{"formula": "p(2×2)-O/Ir(111) (0.25 ML, fcc hollow)", "case": "surface Ir atom (bonded to 9 Ir, and to Br of the adsorbate; 1.2 Å below the adsorbate-free surface's top heavy atom; one of 2 alike) beside intact adsorbed TiBr4, coverage 0.98 × 10¹⁴ cm⁻²", "xc": "r2SCAN on r2SCAN+rVV10 geometries", "remark": "at best metastable, as a reacted form is lower; a bond of the surface opens", "Q_Bader of Ir (ground state) [e]": 0.03, "Bader charge of Ir with the core hole (hole charge included) [e]": -0.13, "range of initial-state Ir 4f7/2 core-level shifts among like atoms (max − min) [eV]": 0.23}